Q: What does DFT (r2SCAN) give for BeSe (space group F-43m) (in tension along [100], other stresses relaxed) (remark: past the first instability in r2SCAN)?
A: The lowest phonon frequency (over a small supercell's wavevectors without the translations, negative if imaginary, at 30% tensile strain) is -2.00 THz, the lowest phonon frequency (over a small supercell's wavevectors without the translations, negative if imaginary, at 32.5% tensile strain) is -3.30 THz, the lowest phonon frequency (over a small supercell's wavevectors without the translations, negative if imaginary, at 35% tensile strain) is -5.01 THz, the lowest phonon frequency (over a small supercell's wavevectors without the translations, negative if imaginary, at 37.5% tensile strain) is -6.53 THz and the lowest phonon frequency (over a small supercell's wavevectors without the translations, negative if imaginary, at 42.5% tensile strain) is -8.62 THz.

Q: What does r2SCAN+rVV10 give for an O vacancy with 2 La in place of 2 Hf beside it near the interface of amorphous HfO2 on monolayer WSe2 (a-HfO$_2$ side of interface 1, d = 2.0 Å) (remark: one site in one model; the defect moves or rebonds away from this site; includes a wider rearrangement of the stack; a lower structure may be missing; not checked against measurements)?
A: The passivation reaction energy (negative if exothermic) exchanging atoms with double hcp La and hcp Hf (Fermi level at mid-gap of monolayer WSe2) is 0.21 eV.

Q: What does rev-vdW-DF2 give for atomic I adsorbed on Co/Si-terminated CoSi(100) precovered with 1.9 (EtCp) per nm² (periodic surface cell of 1.56 square nanometres) (remark: this method missed its lab check on clean surfaces; the clean surface's cell may differ in width)?
A: The change in adsorption energy from the clean surface (positive if weaker) is -0.11 eV.

Task: estimate the LDA on r2SCAN+rVV10 geometries result for a vacuum-separated HfO$_2$ (100) slab containing 6 cation planes and constructed from the non-centrosymmetric orthorhombic structure (space group Pca2_1) (polar axis ∥ c, uncapped, 1×2 cell, Hf-site Sm doping in the surface cation plane, 2 Sm and 1 O vacancy per 51 Å²) (remark: the same calculation in r2SCAN+rVV10 missed its lab check; the doped film is only metastable; the doped film is only metastable with the dopants in the middle; includes a rearrangement of a face with the dopants in the middle).
Answer: segregation energy from the film's middle (negative if favorable) -1.005 eV per Sm